r2SCAN meta-GGA predicts that YRhZn$_2$ (space group Cmcm) has a volume per atom of 17.8 Å3/atom.

r2SCAN+rVV10 gives NaInO2 (space group R-3m) a volume per atom of 12.2 Å3/atom.

r2SCAN meta-GGA predicts that MgAg$_3$Al (space group P4/mmm) has a volume per atom of 17.0 Å3/atom.

r2SCAN+rVV10 predicts that CuMg$_2$InS$_4$ (space group I-42m) has a volume per atom of 21.7 Å3/atom.